Hg2SSe (P3m1)
functional: DFT (PBEsol)
remark: doubtful
V/N: 27 A^3/atom

AlBe (P-6m2), at 4 gigapascals
functional: LAK
V/N: 12 A^3/atom